First-principles data

Formula; Space group; Case; Functional; Result
Bi8Te3; C2/m; substitutional Sn on the Bi site (Sn_Bi) (site 4 of 4), 1-in-24 replacement; HSE06; calculated HOMO-LUMO gap 0.000 eV
CoTi2Ge2 (1 0 0) surface; P4/mbm; 6.1 Å thick film; r²SCAN+rVV10; calculated bandgap 0.0 eV